Computed values

RbO3Cl (space group P21/m, monoclinic) by DFT (PBEsol) (remark: without LO-TO splitting) => highest Γ-point phonon frequency 933 1/cm
LaAlInN3 (space group P3m1), on the lattice of YAlInN3 by PBE0@PBE => calculated minimum direct energy gap 2.174 eV
3R-niobium disulfide (space group R3m, rhombohedral) by DFT-LDA => cell volume per atom 18.0 A^3/atom
YSc2N3 (space group C2/m, monoclinic) by PET-OMat-S+D3(BJ) (machine-learned potential) => E_f -2.02 eV/atom